Computed values

compound; symmetry; case; method; remark; result
Na3Ba3PBi2; P-62m; (10-10) surface, t_film = 21.7 Å; MACE-MPA-0 (machine-learned potential); -; surface energy σ 0.52 J m⁻²
ordered Ta0.8Nb0.2Ir; P4/mmm; titanium incorporated on the tantalum sublattice (Ti_{Ta}) (site 2 of 2), on 1 of 16 sublattice sites; SG4; -; D(E) averaged from about 0.4 eV below to about 0.4 eV above EF 0.789 states/eV per atom
Sn2NiF6; -; Cr substituting for Ni in a sheet, 1 in 4; LDA+U; -; "total spin magnetic moment of the cell 8 μB; highest spin magnetic moment among all atomic sites 2.800 μB"
MoPt2Ge3; Pmc21; -; DFT-PBEsol; -; bulk modulus B0 187 GPa
SrNbO3; R-3c; neutral Nb vacancy, 40-atom cell, from the pure elements; MACE-MPA-0 (machine-learned potential); -; formation energy 1.71 eV
ScVB4; -; slab model of the (11-20) surface, thickness t ≈ 8 Å; DFT-HSE06; -; calculated energy band gap 0.00 eV
CoPt8; I4/mmm; (110) surface, t_film = 11.7 Å; GAM; doubtful; workfunction 5.32 eV
PdNiCu4; P4/mmm; -; DFT-PBEsol; -; "C33 192.1 GPa; C44 115.0 GPa; Poisson's ratio (Hill) 0.367; polycrystalline longitudinal elastic wave velocity vl 5.079 km/s; transverse elastic wave velocity in the polycrystal 2.329 km/s; Debye characteristic temperature from elastic data 343.9 K"
HfMn4As2; P42/mnm; -; rev-vdW-DF2; -; calculated energy band gap 0.00 eV
Cu2ZnIn2Se4S; Cm; -; DFT-r2SCAN; -; mixing enthalpy with respect to Cm Cu2ZnIn2Se5 and Cm Cu2ZnIn2S5 2.631 meV per atom
KAg2VO4; I-42m; -; LAK; -; direction-averaged hole mass mh (harmonic mean) 1.308 m₀
PuOI; P4/nmm; -; rev-vdW-DF2; -; highest spin magnetic moment among all atomic sites 4.996 μB
TaV2Mn3; P4/mmm; -; DFT-PBEsol; -; "D(E) averaged from about 0.2 eV below to about 0.2 eV above EF 0.378 states/eV per atom; G_Hill 115.3 GPa; aggregate Young's modulus Y (VRH) 301.2 GPa; C11 501.1 GPa; C12 124.0 GPa; C13 143.8 GPa"
titanite-type CaGe2O5; C2/c; bismuth incorporated on the germanium sublattice (Bi_{Ge}) (4-fold site), on 1 of 8 sublattice sites; DFT-HSE06; doubtful: the cell isn't fully relaxed; "calculated width of the largest electronic gap close to EF 1.070 eV; calculated ε(lowest unoccupied) − ε(highest occupied) 0.889 eV; total spin magnetic moment of the cell 1 μB; highest spin magnetic moment among all atomic sites 0.222 μB"
Nb4B2SnS; Amm2; -; SevenNet-l3i5 (machine-learned potential); -; volume per atom 15.3 Å^3/atom
SnPb2Cd2S5; Cm; -; DFT-r2SCAN; -; "mean Pb–neighbor distance (6 nearest neighbors) 2.949 Å; mean Sn–neighbor distance (6 nearest neighbors) 2.927 Å"